Calculated properties

Calculations on ilmenite-type zinc metagermanate (R-3, #148) (start: r²SCAN, carriers: electrons) with G₀W₀@r2SCAN, with spin-orbit coupling where it matters, at 300 K yield a G0W0 electron density-of-states effective mass of 0.26 m_e.

With G₀W₀@HSE06, with spin-orbit coupling where it matters, at 300 K, we obtain for stannite Ag2CdGeSe4 (I-42m, #121) (start: HSE06, carriers: electrons) a G0W0 electron density-of-states effective mass of 0.11 m_e.

Calculations on SrAgP (P63/mmc, #194) (start: r²SCAN, carriers: electrons) with G₀W₀@r2SCAN, with spin-orbit coupling where it matters, at 300 K yield a G0W0 electron density-of-states effective mass of 0.11 m_e.